Calculated properties

At the r2SCAN level, In3IrPdTi3 (space group No. 174) shows a ΔH_f of -0.54 eV atom⁻¹.
At the PBEsol level, Ir8Li3ZnGe4 (space group I4/mmm) (on the lattice of Co8Li3ZnGe4) shows a c33 of 757.7 GPa, a c44 of 162.8 GPa, a Poisson's ratio (Voigt–Reuss–Hill average) of 0.323, a longitudinal wave speed c_L in a polycrystal of 6.202 km s⁻¹, a polycrystalline transverse sound velocity of 3.174 km s⁻¹ and a Θ_D (elastic) of 474.8 K.
According to PBEsol, AuGaTi (space group No. 187) has a ΔH_f of -0.48 eV atom⁻¹.
At the MACE-MPA-0 (machine-learned potential) level, AuCoCuSn3 (space group No. 164) (remark: without LO-TO splitting) shows a highest phonon wavenumber at q = 0 (without LO–TO splitting) of 211 cm-1.